Calculated properties

DFT (LDA) gives Hf2TiSSe5 (space group Cm) (remark: doubtful: it includes the strain energy of another functional's geometry) a formation enthalpy of -1.3 eV atom⁻¹.
DFT-PBEsol gives Li2HgGeS2Te2 (space group C2, #5) a formation enthalpy of -0.6 eV atom⁻¹.
DFT-r2SCAN predicts that Ag2B (space group Immm, #71) has a formation enthalpy of 0.8 eV atom⁻¹.
rVV10 gives B6P5N (space group P-62m, #189) a formation enthalpy of -0.1 eV atom⁻¹.
DFT-r2SCAN gives Sn2Y2Cu2As3P (space group Cm, #8) a formation enthalpy of -0.7 eV atom⁻¹.
DFT-HSE06 predicts that In5N2AsSb2 (space group Cm, #8) has a formation enthalpy of 0.1 eV atom⁻¹.
LAK predicts that Hf3N4 (space group R-3m, #166) (remark: doubtful: it includes the strain energy of another functional's geometry) has a formation enthalpy of -1.8 eV atom⁻¹.
DFT-HSE06 predicts that V2In (space group I4/mmm, #139) has a formation enthalpy of 0.0 eV atom⁻¹.
DFT (LDA) gives CoPS (space group Pmn21, #31) (remark: doubtful: it includes the strain energy of another functional's geometry) a formation enthalpy of -0.8 eV atom⁻¹.
DFT (LDA) predicts that Rb3AsO4 (space group P63, #173) (remark: doubtful: it includes the strain energy of another functional's geometry) has a formation enthalpy of -1.7 eV atom⁻¹. In experiments on Rb3AsO4 (phase not stated), the formation enthalpy is -1669 kJ/mol (single crystal, 298.15 K).
DFT-PBEsol predicts that MgGa3 (space group P4/mmm, #123) has a formation enthalpy of -0.1 eV atom⁻¹.
DFT-r2SCAN predicts that ScRhGa5 (space group P4/mmm, #123) has a formation enthalpy of -0.6 eV atom⁻¹.
DFT (LDA) gives CsVSSe2 (space group P-1, #2) a formation enthalpy of -1.0 eV atom⁻¹.
DFT-r2SCAN gives MgSc2HfO6 (space group R3, #146) a formation enthalpy of -3.6 eV atom⁻¹.
DFT-PBEsol predicts that La2CuBiS5 (space group Ima2) has a formation enthalpy of -1.4 eV atom⁻¹.
PET-OMAD-S (machine-learned potential) gives ordered Rb0.75Li0.25I2 (space group Cm, #8) a formation enthalpy of -1.1 eV atom⁻¹.